DFT results

Formula	Space group	System	Theory	Remark	d(Si–O) of the most stretched bond at tensile strain ε = 20% [Å]
tetragonal SiO2	P42/mnm	rutile-type structure, in tension along [110], other stresses relaxed	r2SCAN	past the first instability in r2SCAN	2.375